Simulation summary

crystal & system & method & remark & (0/-1) charge transition level above the VBM of amorphous HfO₂ [eV] \\
\hline
oxygen vacancy with incorporated nitrogen near the interface between amorphous HfO₂ and the amorphous SiO₂ beneath it & 5.5 Å from interface 1 on the amorphous HfO₂ side & HISS & one site in one model; the same calculation in HSE06 missed its lab check & 3.08 \\